* BaZnIn4 in Cmcm: HSE12s theoretical band gap 0.0 eV